CoFe6Si [P4/mmm, No. 123], +1.5% biaxial strain in the (110) plane
functional: PBEsol
net spin moment: 1.8 μB/atom

Cs2RuCl5Br [I4mm], +1.5% uniaxial strain along [100], other dimensions held
functional: r2SCAN
net spin moment: 0.2 μB/atom